Calculated properties

Calculations on the etch step (*O)SiF3 + CHF3(g) → *OCHF2 + SiF4(g) (CHF3 breaking the last Si-O back bond; once the site has reacted with 2 HF) on OH-terminated SiO2(101) (α-cristobalite, single silanols, 4.9 OH nm⁻²) (computational cell spanning 1.63 nm² in the surface plane) with transition-state theory on RPBE//r2SCAN+rVV10 (remark: r2SCAN+rVV10 missed its lab check on barriers) yield a log10 of the rate of crossing the barrier in s⁻¹ (from the gas at 1 Torr, per free site, 25 °C) of -58.5, a log10 of the rate of crossing the barrier in s⁻¹ (from the gas at 1 Torr, per free site, 250 °C) of -33.5 and a log10 of the rate of crossing the barrier in s⁻¹ (from the gas at 1 Torr, per free site, 600 °C) of -20.0.

With HSE06 on r2SCAN geometries, we obtain for an O atom (neighbours Ga at 1.81 Å (which has 3 O), Zn at 1.94 Å (4 O), In at 2.13 Å (5 O); 3.21 Å from the defect) at an O vacancy holding two H (charge +1; as H2; the missing O was bonded to 2 In, 1 Ga and 1 Zn; nearest metals Zn at 2.2 Å, Ga at 2.3 Å, In at 2.6 Å, In at 2.6 Å and Ga at 3.2 Å) in amorphous InGaZnO4 of low density (4.75 g/cm³) (remark: not checked against measurements; a learned potential made the glass; this form is never the stable one in HSE06) an isotropic ¹⁷O hyperfine coupling of -26.6 MHz, a principal ¹⁷O hyperfine value (smallest in size) of -18.3 MHz, a principal ¹⁷O hyperfine value (middle in size) of -18.5 MHz and a principal ¹⁷O hyperfine value (largest in size) of -43.0 MHz.